HfTeO5 (space group C2/c)
functional: r2SCAN shifted to the HSE06 gap
onset of direct absorption at 1 per μm: 4.93 eV
calculated onset above band gap: 1.03 eV
onset of direct absorption at 10 per μm: 5.79 eV
direct absorption at 589 nm: 0.00 per μm
efficiency of an ideal solar cell 0.5 μm thick by direct absorption: 0.0 %

potassium thallium molybdenum fluoride K2TlMoF6 (space group P21/c, No. 14)
functional: r2SCAN+U shifted to the HSE06 gap
onset of direct absorption at 1 per μm: 4.01 eV
calculated onset above band gap: 0.30 eV
onset of direct absorption at 10 per μm: 5.73 eV
direct absorption at 589 nm: 0.00 per μm
efficiency of an ideal solar cell 0.5 μm thick by direct absorption: 0.0 %

lithium palladium aluminum fluoride LiPdAlF6 (space group P-31c, No. 163)
functional: r2SCAN shifted to the HSE06 gap
onset of direct absorption at 1 per μm: 4.52 eV
calculated onset above band gap: 0.01 eV
onset of direct absorption at 10 per μm: 4.52 eV
direct absorption at 589 nm: 0.00 per μm
efficiency of an ideal solar cell 0.5 μm thick by direct absorption: 0.0 %

Ca2(O2)Cl3 (space group C2/m, No. 12)
functional: r2SCAN shifted to the HSE06 gap
onset of direct absorption at 1 per μm: 3.68 eV
calculated onset above band gap: 0.08 eV
onset of direct absorption at 10 per μm: 7.69 eV
direct absorption at 589 nm: 0.00 per μm
efficiency of an ideal solar cell 0.5 μm thick by direct absorption: 0.2 %